DFT results

Within r2SCAN+rVV10, Ca<sub>2</sub>Ge<sub>3</sub>Zn<sub>5</sub> [Ibam] (remark: 32% if the elements aren't told apart) is found to have a share of the equilibrium shape on its main form of face of 19 %.
Within r²SCAN, AuCdZr [P6<sub>3</sub>/mmc] is found to have an energy of the cheapest swap of two unlike atoms of 1.05 eV.
Within r²SCAN, B20 AlPt is found to have a density of 12.73 g/cm³, an energy above competing phases of -83 meV/atom, a cohesive energy of 5.74 eV/atom and a states at Fermi level of 0.14 per eV per atom. Measurements on it find a density of 12.8 g/cm³ (X-ray).
C4S6 [P21/c] was studied in HSE06, where its calculated least direct gap equals 2.35 eV.
Within r²SCAN, Sc4SnN3 [P63/mmc] is found to have a bulk modulus of 151 GPa.
Within r²SCAN, Lu<sub>12</sub>O<sub>28</sub>RuTa<sub>3</sub> [C2] is found to have a largest atomic moment of 1.55 μB, a magnetisation of 0.00 T and a lead of parallel spins over the best other order of -3 meV per magnetic atom.
Cu<sub>2</sub>S<sub>2</sub>Se<sub>2</sub>SiZn [Pmn2<sub>1</sub>] was studied in r²SCAN, where its energy of formation equals -0.59 eV per atom.
BIn<sub>15</sub>S<sub>16</sub>Te<sub>8</sub> [Cm] was studied in HSEsol, where its calculated band gap equals 2.38 eV.